HISS+SOC predicts that C$_{16}$H$_{12}$N$_{2}$O$_{8}$PtS$_{4}$ (P-1, triclinic) (at a pressure of 2 GPa) has a computed smallest direct gap of 2.407 eV.
r2SCAN-L gives Sr$_{4}$NbSb$_{3}$O$_{14}$ (Cm, monoclinic) a computed smallest direct gap of 1.040 eV.
HSE gives MgSn$_{5}$Se$_{6}$ (C2/m, monoclinic) a computed smallest direct gap of 0.592 eV.
DD-r2SCANH gives C$_{3}$H$_{5}$N$_{3}$O$_{4}$ (Cc, monoclinic) (at a pressure of 1.5 GPa) a computed smallest direct gap of 7.082 eV.